DFT results

crystal, symmetry, functional, result
SrPd2SnSb, P4/nmm, r2SCAN, "electrons per atom (filled shells, Pd 4d) 9.4; band centre from the Fermi level (filled shells, Pd 4d) -3.28 eV; electrons per atom (filled shells, Sn 5s) 1.5; band centre from the Fermi level (filled shells, Sn 5s) -7.52 eV; electrons per atom (filled shells, Sn 5p) 2.9; band centre from the Fermi level (filled shells, Sn 5p) -2.90 eV"
Ti2TaZn2, I4/mmm, r2SCAN, "electrons per atom (filled shells, Ti 3d) 3.0; band centre from the Fermi level (filled shells, Ti 3d) -1.41 eV; electrons per atom (filled shells, Ta 5d) 4.1; band centre from the Fermi level (filled shells, Ta 5d) -1.75 eV; electrons per atom (filled shells, Zn 3d) 10; band centre from the Fermi level (filled shells, Zn 3d) -7.62 eV"
Mg2Zn15Ga2, R-3m, r2SCAN, "electrons per atom (filled shells, Zn 3d) 10; band centre from the Fermi level (filled shells, Zn 3d) -8.00 eV; electrons per atom (filled shells, Ga 4s) 1.5; band centre from the Fermi level (filled shells, Ga 4s) -6.46 eV; electrons per atom (filled shells, Ga 4p) 3.2; band centre from the Fermi level (filled shells, Ga 4p) -3.75 eV"
Sc4GaGeN, Cmcm, r2SCAN, "electrons per atom (filled shells, Ge 4s) 1.5; band centre from the Fermi level (filled shells, Ge 4s) -8.75 eV; electrons per atom (filled shells, Ge 4p) 3.5; band centre from the Fermi level (filled shells, Ge 4p) -2.37 eV; electrons per atom (filled shells, N 2p) 4.2; band centre from the Fermi level (filled shells, N 2p) -4.59 eV"